Computed values

aqueous-phase reaction of F⁻ with the titanium silicate model cluster SiF3–OTi(OH)3 that breaks the Si–O bond, 1 M etchant, 3 more waters treated explicitly, associative channel by r²SCAN-D4/SMD//B3LYP-D4 (remark: this method missed its lab check; the metal has fewer neighbors than in many solids, so may react far more easily than its film; the metal may hold too few waters; forms with a further bridge, which can be much lower, were left out) => free energy of activation ΔG_act (25 °C, max. rise from reactants or any prior minimum) 51.6 kJ mol⁻¹, log10 of the pseudo-first-order Eyring rate constant per bond in s⁻¹ at 25 °C and 1 mol/L etchant 3.7
aqueous-phase oxidation of GeF3-SnH3 (a cluster representing GeSn) at the Ge-Sn bond by the HO2⁻ ion, 1 M etchant, 3 extra explicit solvent waters, competing path to the lowest found, oxidation in multiple steps by r²SCAN-D4/SMD//B3LYP-D4 (remark: this method missed its lab check; rough, as a constrained structure stands in for a saddle) => free energy of activation ΔG_act (25 °C, max. rise from reactants or any prior minimum) 57.9 kJ mol⁻¹